Simulation summary

| formula | space group | system | method | volume per atom [Å³/atom] |
|---|---|---|---|---|
| MoSi₇C₈ | #160 | under 6 GPa pressure | PET-OMAD-S (machine-learned potential) | 10.3 |
| Ga4Al2P5As | Pmm2 | - | GFN1-xTB (tight binding) | 22.2 |